formula	space group	case	method	result
Ga₂Te₃	-	2D form, same cell size and shape as In₂Te₃	GGA-PBEsol	N(E) within ~0.2 eV of EF 0.728 states/eV per atom
NiAl	P4/mmm, #123	same cell size and shape as TiAl	GGA-PBEsol	N(E) within ~0.2 eV of EF 0.660 states/eV per atom; Fermi velocity averaged over the Fermi surface 4.607 10⁵ m/s; maximum site-projected spin moment 0.000 μ_B; Drude ħω_p (rms average over x, y and z) 5.703 eV; in-plane Drude plasma frequency 4.959 eV; c-axis Drude plasma frequency 6.956 eV